Simulation summary

Compound	Symmetry	Case	Theory	Remark	Result
Ga-doped wurtzite Al₀.₇₅Sc₀.₂₅N with Ga on 16.7% of cation sites	-	(0001) film, εxx = εyy = +1%, single SQS cell (Al₂₈Sc₁₂Ga₈N₄₈), single ferroelectric domain	GGA-PBEsol	not checked against measurements	elastic modulus C11 296 GPa; elastic modulus C12 135 GPa; elastic modulus C13 122 GPa; elastic modulus C33 215 GPa; elastic modulus C44 98 GPa
the gas-phase dissociation Mg(OH)(OEt) → Mg(OEt) + OH	-	-	PBE0-D3(BJ)//ωB97X-D3(BJ)	not checked against measurements	D_0 4.38 eV
the gas-phase reaction P(NMe2)3 → P(NMe2)2 + NMe2	-	-	a collision-limit estimate on ωB97M-V//PBE0-D3(BJ)	not checked against measurements	upper bound on log10(k∞/s⁻¹) at 200 °C -11.4; upper bound on log10(k∞/s⁻¹) at 300 °C -5.8; upper bound on log10(k∞/s⁻¹) at 400 °C -1.9
gas-phase reaction CuCl(PF3) → CuCl + PF3	-	-	a collision-limit estimate on CCSD(T)//PBE0-D3(BJ)	not checked against measurements	upper bound on log10(k∞/s⁻¹) at 200 °C -0.4; upper bound on log10(k∞/s⁻¹) at 300 °C 2.8; upper bound on log10(k∞/s⁻¹) at 400 °C 5.0
V_O defect in amorphous InGaZnO₄ generated with a cooling rate of 3 K/ps	-	168-atom supercell, sample 4	HSE06 + transition-state theory with r²SCAN prefactors	a learned potential made the glass; not checked against measurements	log10 of the effective defect diffusivity in cm²/s at 300 °C, Fermi level at the conduction band minimum, including trapping at charge 0 -19.0
the reaction SiH4* + F* → SiH3* + HF* on Si-terminated tetragonal WSi2(112)	-	-	optB88-vdW//rev-vdW-DF2	not checked against measurements	ΔE_rxn (species adsorbed separately) 1.00 eV
CaTiO₃ with the perovskite structure	-	(001) epitaxial film at a biaxial misfit strain of +1%, P1 phase, pseudocubic axes chosen so that a ≤ b	GGA-PBEsol	not checked against measurements; functionals disagree on how polar it is; the cell is polar, so this may be a frozen ferroelectric's response	ionic polarisation using formal charges 12.8 μC cm⁻²
one N atom replacing one O atom in amorphous In-Ga-Zn oxide (In:Ga:Zn atomic ratio 5:1:3)	-	on a fourfold O site with Zn (1.91, 1.98 Å) and In (2.16, 2.23 Å) neighbors in the pristine host, Fermi energy at the conduction band edge, with respect to ½N₂ and ½O₂	r2SCAN meta-GGA	a learned potential made the glass; not checked against measurements, and a related check on crystals missed; a single hole may be bound too weakly; one site in one model	energy required to form the defect in charge state 0 4.68 eV
the reaction Ta(NH)I2* → Ta(HI)NI* on N-terminated ε-TaN(10-11)	-	-	rev-vdW-DF2	-	r(N···H) of the scissile bond in the transition structure 1.87 Å; I–H distance in the transition state, forming bond 1.72 Å; modulus of the imaginary harmonic frequency of the transition structure on a rigid slab 518 cm⁻¹; Bader charge on the adsorbate in the transition state (net) -0.75 e; ΔZPE‡ (forward) -0.17 eV
AlN(101̄0) passivated with one NH₂ group per top-layer Al and one H atom per top-layer N	-	reaction N-AlMe(OiPr)* + NH2 → N-Al(OiPr)(CH2)* + NH3 (hydrogen abstraction by a radical; following N-H* + AlMe2(OiPr) → N-AlMe(OiPr)* + CH4; the grafted Al is bonded to one N and one NH2 of the surface), simulation cell of area 0.93 nm²	transition-state theory on r²SCAN+rVV10	not checked against measurements	log10 of the first-order rate constant in s⁻¹ for barrier crossing from the adsorbed state at 300 °C 10.9
diamond cubic silicon	-	Co interstitial complexed with a substitutional B dopant (Coᵢ–B(Si)), most stable configuration of each charge state	HSE06 hybrid DFT	-	lowest principal value of the force dipole tensor at defect charge q = 0 (positive when it dilates the crystal) -10.1 eV; intermediate eigenvalue of the elastic dipole tensor in charge state 0 (positive for lattice expansion) -6.8 eV; largest principal value of the elastic dipole tensor in charge state 0 (positive for lattice expansion) -6.8 eV
thermal ALD of MoSi2 on Si-terminated tetragonal MoSi2(112) from MoH2Cp2, then SiH2I2	-	doses: 10 Pa for 2 s then 100 Pa for 10 s, with 5 s purges	a mean-field microkinetic model on rev-vdW-DF2 (worse than guessing on published processes)	this model missed its lab check; growth from the precursor alone may be false; the model has no sink for the precursor's carbon, so any that stays limits growth; some by-products' volatility is assumed; saturation is unsure, as dense layers rebuild the surface; no growth of MoSi2, with solid SiC favoured; that may be false, as this functional puts deposition too far uphill; not yet steady	net Mo growth per cycle at 200 °C 0.00 atoms/nm²; net Si growth per cycle at 200 °C 0.00 atoms/nm²
initially bare NiO(100), after replacing 5.8 O per nm² by 2 Cl each	-	removal of one surface atom as NiCl2(g), 1.38 nm² cell	RPBE//r²SCAN+rVV10	not checked against measurements; a rebuilt layer, which a real surface needn't reach; an upper bound	E_removal (easiest site found, any ligands from the surface) 0.68 eV
amorphous SiO₂ with 4.1 OH/nm²	-	reaction Ru(tmm)(CO)3 → Ru(tmm)(CO)2* + CO (Ru(tmm)(CO)3 = tricarbonyl(trimethylenemethane)ruthenium) at a full inhibitor layer of trimethoxy(propyl)silane (bound by Si(nPr)(OMe)3 + H* → SiC5H13O2* + CH4O; 2.8 per nm²), less one molecule per cell,, supercell area of 1.45 nm²	r²SCAN+rVV10	an unconfirmed saddle; one patch of a glass that a learned potential made; the slab has a lower form	Bader net atomic charge of the reacting O at the saddle point -1.49 e; Bader net atomic charge of the reacting Ru at the saddle point 0.89 e; Bader net atomic charge of the reacting C at the saddle point 1.15 e
bare TiN(100) following oxygen adsorption, 16.8 × 10¹⁴ cm⁻² O added	-	cell area 0.71 nm²	r²SCAN+rVV10	a rebuilt layer, which a real surface needn't reach; the slab may be too thin	work function Φ 4.55 eV; modification-induced work function change, ΔΦ 1.75 eV
Al3Hf	I4/mmm	Hf vacancy, D022 structure	RPBE	the same calculation in r2SCAN missed its lab check on diffusion in compounds	effective defect formation energy in the stoichiometric compound at 300 °C 1.82 eV